DFT results

anti-CdCl2-type cesium oxide, (0001) facet / r2SCAN+rVV10 / semi-local DFT ionization potential (IP): 1.69 eV / electron affinity (semilocal DFT): 0.11 eV [observed: Cs2O (R-3m): electron affinity 0.6 eV (approximate)]
rhombohedral Zr7CuC6 in R-3 / r²SCAN / calculated band gap: 0.00 eV
orthorhombic Ti(CN2)2 in Pbcn / r2SCAN+rVV10 / modulus of elasticity in shear: 24 GPa / Young's modulus E: 63 GPa
monoclinic PmSmMgSiO6 in P2_1 / r²SCAN (remark: 4f moments left out) / net spin moment: 0.00 μB/atom
orthorhombic Pt3Ga2GeSi3 in Pmmn, (010) facet / RPA, on RPBE's structures / hydrogen adsorption energy in the random phase approximation: -0.41 eV / CO adsorption energy (RPA): -0.55 eV / E_ads(H) − E_ads(CO) (RPA): 0.14 eV
cubic Au2HfAl in Fm-3m / GGA-PBEsol / average volume per atom: 17.5 Å3/atom
tetragonal Rb2ZnTe2 in P4_2/mcm / r2SCAN+rVV10 / heat of formation: -1.00 eV per atom
Cr4Sb2O9 in C2/c / r2SCAN+U / modulus of elasticity in shear: 75 GPa / Young's modulus E: 187 GPa
monoclinic K12Cd6Te11 in Cm / r2SCAN+rVV10 / crystallographic density Dx: 3.88 g/cm3 / E_compound − E_competing phases: 38 meV atom⁻¹ / cohesive energy: 2.58 eV per atom
monoclinic Mg3W2TeO12 in P2/c, (010) facet / r²SCAN / surface energy γ: 0.76 J/m2
rhombohedral KCuSc2S4 in R3m / HSE / net spin moment: 0.00 μB/atom
orthorhombic MgSi2O5 in Ima2 / r²SCAN / heat of formation: -3.00 eV per atom
monoclinic Ta2Ni3Pd3 in P2_1/m, (001) facet, slab: large / the study of adsorption in BEEF-vdW (on RPBE's structures) / standard deviation of the carbon adsorption energy over the BEEF-vdW ensemble: 0.30 eV / standard deviation of the oxygen adsorption energy over the BEEF-vdW ensemble: 0.16 eV / BEEF-vdW error estimate for the adsorption energy of carbon relative to that of oxygen: 0.37 eV
monoclinic GdZn3N16H32SeCl7 in Pm / r2SCAN+rVV10 / modulus of elasticity in shear: 11 GPa / Young's modulus E: 30 GPa
triclinic Y23Fe8SbO48 in P1 / r2SCANh / average volume per atom: 13.3 Å3/atom
rhombohedral Sr3IrO6 in R-3 / r2SCAN+rVV10 / largest atom-resolved magnetic moment: 1.21 μB / spontaneous magnetization: 0.00 T / energy gain of the FM state over the most stable alternative spin configuration: -18 meV per magnetic atom
cubic Ni12Si in Im-3, (321) facet / r²SCAN / surface energy γ: 2.24 J/m2
monoclinic RbSi3BP4 in P2_1/m / vdW-DF-cx / net spin moment: 0.00 μB/atom
Ba2Si3O8 in P21/c / HSE / net spin moment: 0.00 μB/atom
Sn(SeO4)2 in P-3 / HSEsol / net spin moment: 0.00 μB/atom
monoclinic Bi6Zr5Se16 in C2/m / rev-vdW-DF2 / crystallographic density Dx: 6.96 g/cm3 / E_compound − E_competing phases: 54 meV atom⁻¹ / electronic DOS g(EF): 0.42 per eV per atom
tetragonal Li2SnH6 in P4_2/mnm / r²SCAN / crystallographic density Dx: 2.59 g/cm3 / cohesive energy: 2.27 eV per atom
orthorhombic CsThAgPo3 in Cmcm / r2SCAN+rVV10 / crystallographic density Dx: 7.83 g/cm3 / E_compound − E_competing phases: -40 meV atom⁻¹ / cohesive energy: 3.88 eV per atom
tetragonal ScHfGe in I4/mmm / r²SCAN / average volume per atom: 20.3 Å3/atom
PtHgCd2 in Fm-3m / r2SCAN+rVV10 / heat of formation: -0.14 eV per atom
trigonal SnGeO3 in P-31c / r²SCAN / average volume per atom: 15.4 Å3/atom
tetragonal Be2SiC2 in P4_2/nmc / r²SCAN / crystallographic density Dx: 2.83 g/cm3 / E_compound − E_competing phases: 185 meV atom⁻¹ / cohesive energy: 5.60 eV per atom
orthorhombic Ba3TaF11 in Cmc2_1, element: F, temperature: 800, vacancies: 0 / PET-MAD corrected by r2SCAN+rVV10, by classical dynamics (remark: an upper limit) / log₁₀ D*_F (800 K, perfect crystal, MD with DFT-corrected potential, value or upper limit): -6.98 cm²/s / log₁₀ of the 800 K F ionic conductivity σ (defect-free lattice, may be an upper limit): -2.45 log₁₀ of S/cm
trigonal Nb2S5 in P321, (10-10) facet / r2SCAN+D4 (remark: perhaps lowered by a distortion) / surface energy γ: 0.22 J/m2
tetragonal Be2GeTe4 in I-42m, (001) facet / r2SCAN+rVV10 / surface energy γ: 0.53 J/m2
baddeleyite-type hafnium oxide, (11-1) facet / r²SCAN / surface energy γ: 1.26 J/m2
cubic Na2Sr2(O2)3 in I2_13 / r²SCAN / heat of formation: -1.67 eV per atom